First-principles data

| compound | system | theory | remark | result |
|---|---|---|---|---|
| a-SiC:H with 42 at.% H (modeled as Si₄₀C₄₄H₆₀) | reaction Si-Si + HBr → Si-Br + H-Si of one molecule with one Si-Si bond, one typical site, d(Si–Si) = 2.31 Å, attacked Si coordination 1 H + 2 C + 1 Si, leaving Si coordination 2 C + 2 Si, angles to the bond at the leaving atom 103°, 113°, 114° | PBE0-D3(BJ) on r2SCAN+rVV10 geometries | the glass is a bond-switching model; the highest of 2 saddles | calculated E_g (Γ point, TS) 3.81 eV |
| LaAlO₃ (amorphous) | reaction La-O + H2 → La-H + H-O of one molecule with one La-O bond, single reaction site chosen for low E_product, 2.22 Å bond, first shell of attacked La: 6 O, of leaving O: 3 La, θ at O = 118° and 127° relative to the bond | PBE0-D3(BJ) on r2SCAN+rVV10 geometries | a learned potential made the glass | calculated electronic gap of the cell at k = 0 before the gas molecule enters 6.00 eV; calculated Γ-point band gap of the supercell in the pre-reaction complex 6.12 eV |
| amorphous SiOCN with 11 at.% H (Si₄₀O₄₀N₁₈C₁₀H₁₄ model) | reaction Si-C + HCl → Si-Cl + H-C of one molecule with one Si-C bond, bond length 2.03 Å, one bond selected for a low transition-state energy, attacked Si (CN: 1 O, 1 N, 2 C), leaving C (CN: 4 Si) at 99°, 115° and 116° to the Si–C bond | PBE0-D3(BJ) on r2SCAN+rVV10 geometries | the glass is a bond-switching model; the highest of 2 saddles | calculated E_g (Γ point, TS) 5.59 eV |
| Si₂₈B₆P₄O₇₅ model of BPSG with three B and two P for every 14 Si | reaction Si-O + HCl → Si-Cl + H-O of one molecule with one Si-O bond, for one 1.62 Å Si–O bond chosen for its low-energy transition state, attacked Si coordinated by 4 O, leaving O by 2 Si, Si–O–Si angle 137° | r2SCAN+rVV10 | the glass is a bond-switching model; a higher saddle may lie on the way | calculated E_g (Γ point, TS) 5.74 eV |
| amorphous TiSi2O6 | reaction Si-O + NH3 → Si-NH2 + H-O of one molecule with one Si-O bond, at one 1.61 Å bond picked for a low product, with the attacked Si bonded to 4 O, and the leaving O to 1 Si and 1 Ti at an angle of 159° to the bond | PBE0-D3(BJ) on r2SCAN+rVV10 geometries | a learned potential made the glass; the highest of 3 saddles | calculated E_g (Γ point, TS) 5.87 eV |
| As₂Se₃ (amorphous) | reaction As-Se + H2 → As-H + H-Se of one molecule with one As-Se bond, for one representative 2.42 Å As–Se bond, attacked As coordinated by 3 Se, leaving Se by 2 As, As–Se–As angle 91° | PBE0-D3(BJ) on r2SCAN+rVV10 geometries | a learned potential made the glass; the attacked bond doesn't fully break | calculated E_g (Γ point, TS) 2.49 eV; calculated band gap E_g of the simulation cell (Γ point, product) 2.19 eV |
| La₂Si₂O₇ (amorphous) | reaction Si-O + H2 → Si-H + H-O of one molecule with one Si-O bond, at one typical 1.61 Å bond of the attacked SiO4 unit, leaving O shared by 1 Si and 2 La, its other bonds at 100° and 143° to this one | PBE0-D3(BJ) on r2SCAN+rVV10 geometries | a learned potential made the glass | calculated electronic gap of the cell at k = 0 before the gas molecule enters 6.59 eV; calculated Γ-point band gap of the supercell in the pre-reaction complex 6.61 eV |
| Hf₂Si₂O₅N₂ (amorphous) | reaction Hf-O + HBr → Hf-Br + H-O of one molecule with one Hf-O bond, attack at the Hf of one HfO4N2 unit, 1.97 Å bond taken as typical, leaving O shared by 2 Hf with a bridging angle of 132° | r2SCAN+rVV10 | a learned potential made the glass | calculated electronic gap of the cell at k = 0 before the gas molecule enters 3.23 eV |
| amorphous La2Hf2O7 | reaction La-O + H2O → La-OH + H-O of one molecule with one La-O bond, at one 2.42 Å bond picked for a low transition state, with the attacked La bonded to 6 O, and the leaving O to 1 Hf and 2 La at angles of 104° and 131° to the bond | PBE0-D3(BJ) on r2SCAN+rVV10 geometries | a learned potential made the glass | calculated electronic gap of the cell at k = 0 before the gas molecule enters 6.05 eV; calculated Γ-point band gap of the supercell in the pre-reaction complex 6.19 eV |